the reaction Ir(C2H4)2(Cp)* → Ir(C2H4)2* + (Cp)* on Ir(211) precovered with 5.5 H per nm² (1.82 nm² cell) was studied in rev-vdW-DF2 (remark: this method missed its lab check on clean surfaces' barriers; the barrier may be far too high, as the path may not begin at the reactant's lowest pose; the clean surface was searched harder than the layer), where its ΔE_a,app (covered − clean), with gas-phase reference states equals 3.13 eV.